Simulation summary

At the HISS level, the Na_Hf defect in monoclinic hafnium dioxide (P2_1/c) (μ_tot(q = 0) = 1 μB, μ_tot(q = -1) = 0 μB, q = -1 in a metastable atomic configuration) (remark: such values missed their lab check) shows an Eem for electron capture at q = 0 (vertical, if radiative) of 2.61 eV and a vertical optical ionization energy, electron to the conduction band, initial charge state -1 of 6.17 eV.